First-principles data

Calculations on a two-dimensional structure of WMoVSe6 (Cm, monoclinic) (N = 2 layers) with HSE06+D3(BJ) (remark: doubtful) yield an electron affinity of 5.04 eV.

With DFT-HSE06, we obtain for a thin film exposing the (11-20) face of MnCuGa (ca. 8 Å thick, outermost copper exchanged for nickel) a DOS within ~0.2 eV of E_F of 0.273 states/eV per atom, a spin polarization near the Fermi level of -19.11 % and a maximum atom-resolved spin moment of 4.219 μ_B.

With DFT-PBEsol, we obtain for KNa2Au3P2 (R-3m) an elastic stiffness coefficient c44 of 17.03 GPa, a highest Γ-point phonon frequency of the simulation cell of 358.5 cm-1, a ν (Hill average) of 0.323, a polycrystalline P-wave velocity of 2.870 km s⁻¹, a shear sound speed (polycrystalline) of 1.467 km s⁻¹ and a Debye temperature derived from elastic moduli of 172.9 K.

With DFT-r2SCAN, we obtain for a neutral V-on-Nb antisite in NbV4In (F-43m) (24-atom cell) an average nearest-neighbor outward relaxation at the defect site of -0.017 Å and a largest displacement of a host atom of 0.020 Å.

With r2SCAN+rVV10, we obtain for a neutral Si monovacancy in LiTiIrSi (F-43m, cubic) (64 atoms/cell) a net magnetic moment of the simulation cell (spin only) of 2 μ_B and a maximum atom-resolved spin moment of 0.148 μ_B.

Calculations on 1T-TaS2 (P-3m1) with HSE06+D3(BJ) (remark: doubtful: the cell's symmetry or starting geometry may have kept it from a lower structure) yield a DOS within ~0.4 eV of E_F of 0.362 states/eV per atom.

Calculations on the (11-20) surface of Ga4BP4Sb (R3m) (7.6 Å film) with DFT (LDA) (remark: doubtful: it includes the strain energy of another functional's geometry) yield a surface energy per unit area of 0.61 J m-2.

With DFT-r2SCAN, we obtain for a thin film exposing the (110) face of Fe2PtAu (ca. 8 Å thick, outermost gold exchanged for silver) a total magnetic moment per atom of 1.65 μ_B/atom.

With rVV10, we obtain for Al on the Mo site in MoVS2Se2 (P-6m2, hexagonal) (1 out of 4) an a of 3.314 Å, a cell length c of 12.49 Å, a mean dopant-site bond length (CN = 6) of 2.561 Å and a relative change in volume per atom of 1.326 %.

Calculations on ZrPt6Cu (P4/mmm, tetragonal) with DFT-r2SCAN yield an atomic volume of 15.4 A^3/atom.

Calculations on the (001) surface of Sr4Ag (I4/m) (4.0 Å film) with DFT-r2SCAN (remark: doubtful) yield a DOS within ~0.2 eV of E_F of 0.697 states/eV per atom.

Calculations on the (1 0 0) facet of Ni4Au3 (I4/mmm, tetragonal) (6.9 Å slab) with BEEF-vdW (remark: doubtful: it includes the strain energy of another functional's geometry) yield a surface energy per unit area of 1.30 J m-2.

Calculations on Sn on the Al site (site 3 of 3) in In3Al3P5Sb (Pm, monoclinic) (1 out of 6) with SevenNet-l3i5 (machine-learned potential) yield a substitutional energy of 1.02 eV.

Calculations on a two-dimensional structure of Bi2O2ClBr (P4mm, tetragonal) (N = 2 layers) with rev-vdW-DF2 yield a cleavage energy of 0.34 J m-2.

With HISS, we obtain for Ga4P2AsSb (Pm, monoclinic) a computed largest energy gap near the Fermi level of 1.030 eV and a computed HOMO-LUMO gap of 1.030 eV.

With Hartree-Fock, we obtain for a neutral Sb vacancy (next to 1 Al and 3 In) in In6AlP5Sb2 (R3m) (42-atom cell) a maximum atom-resolved spin moment of 0.229 μ_B.